Simulation summary

r2SCAN+rVV10 run on Cs5(N3)Cl4 (space group P4/mmm) finished: calculated bandgap = 4.4 eV
r2SCAN run on trigonal Mg₃ZrN₂ (magnesium zirconium nitride) (space group P3̄m1, trigonal) finished: V/N = 15 Å3/atom
r2SCAN run on monoclinic BaSb₂O₄ (space group C2/m, monoclinic) finished: dimensionless Fröhlich parameter α (electrons) = 5.06, large electron polaron binding energy = 243.8 meV, high-frequency dielectric constant ε_∞ used in the polaron model = 3.56, ε_static (polaron model input) = 32.3, average energy of the polar LO modes = 44 meV
rev-vdW-DF2 run on tetragonal IBr₅Cl₄ (space group I4, tetragonal) finished: V/N = 35 Å3/atom
DD-r2SCANH with spin-orbit coupling run on tetragonal CaCs₂SiO₄ (space group I4̄, tetragonal) finished: E_g^dir − E_g (DD-r2SCANH) = 0.00 eV
r2SCAN+D4 with independent particles and r2SCAN+D4's gap run on 2H-WS2 (space group P63/mmc) finished: electronic contribution to the relative permittivity at the independent-particle level = 11.54, polarization-dependent absorption edge shift = 0.82 eV; vs experiment: WS2 (3R, R3m): electronic permittivity 6.8 (along c, from reflectance at 0.83 um, at liquid-nitrogen temperature)
HSE06 run on orthorhombic HfSnO₄ (hafnium tin oxide) (space group Pnc2, orthorhombic) finished: calculated bandgap = 4.8 eV
r2SCAN run on hexagonal CaInGa intermetallic (space group P6₃mc, hexagonal) finished: width of the photon-energy interval showing hyperbolic behaviour = 0.00 eV, CIELAB chroma = 5, L* = 87, a* = -2, CIELAB yellow-blue coordinate b* = 4, smallest eigenvalue of the plasma frequency tensor = 1.34 eV
optB86b-vdW run on hexagonal LaPdP (lanthanum palladium phosphide) (space group P6₃/mmc, hexagonal) finished: V/N = 21 Å3/atom
r2SCAN+rVV10 run on tetragonal AuIn₄ intermetallic (space group P4/mcc, tetragonal) finished: ΔE_f = -0.1 eV atom⁻¹
r2SCAN run on SrIr3Al2 (space group P6/mmm) finished: net magnetic moment μ = 0.0 Bohr magnetons per atom
r2SCAN run on orthorhombic NaIr₂B₂ (sodium iridium boride) (space group Fddd, orthorhombic) finished: ΔE_f = -0.4 eV atom⁻¹
PBEsol run on hexagonal VWP₂ (vanadium tungsten phosphide) (space group P6₃/mmc, hexagonal) finished: ρ = 9.08 g/cm³, density of states at the Fermi energy = 0.55 per eV per atom
r2SCAN+rVV10 run on Cd(OH)Br (space group P63mc) finished: m_h* along the heaviest direction = 23.76 m0, splitting between the top two valence bands at the VBM = 0.00 eV, smallest vertical gap to the next band up among states near the conduction band edge = 2.28 eV, smallest separation ΔE_min to the next band for near-edge hole states = 0.00 eV, electron effective mass averaged in the layer plane = 0.29 m0
r2SCAN run on orthorhombic HfIrGe (hafnium iridium germanide) (space group Pnma, orthorhombic) finished: V/N = 16 Å3/atom
r2SCAN+rVV10 run on orthorhombic germanium dichloride (space group Pnma, orthorhombic) finished: ΔE_f = -0.9 eV atom⁻¹
r2SCAN run on LiCaAs (space group Pnma) finished: net magnetic moment μ = 0.0 Bohr magnetons per atom
HSE06 run on B1 aluminum nitride finished: calculated bandgap = 6.1 eV; vs experiment: AlN (2H, P63mc): band gap 6.2 eV (300 K)
r2SCAN+rVV10 run on monoclinic Ge₂S₃ (space group Cc, monoclinic) finished: ΔE_f = -0.3 eV atom⁻¹
r2SCAN+rVV10 run on hexagonal TaMoTe₂ (tantalum molybdenum telluride) (space group P6̄, hexagonal) finished: V/N = 28 Å3/atom
linear response in PBEsol run on orthorhombic YScB₄ (yttrium scandium boride) (space group Pmmm, orthorhombic) finished: total EPC strength = 0.35
r2SCAN, with a core hole run on tetragonal IrTi finished: mean Ir 4f7/2 BE (with core hole) = 60.51 eV, range of Ir 4f7/2 core-level binding energies across sites = 0.00 eV
r2SCAN run on monoclinic Ge₂O₃S (space group C2, monoclinic) finished: dimensionless Fröhlich parameter α (electrons) = 1.43, large electron polaron binding energy = 88.5 meV, average energy of the polar LO modes = 61 meV, high-frequency dielectric constant ε_∞ used in the polaron model = 3.26, ε_static (polaron model input) = 5.9
PBE run on tetradymite-type Bi₂TeSe₂ (space group R3̄m, rhombohedral) finished: net magnetic moment μ = 0.0 Bohr magnetons per atom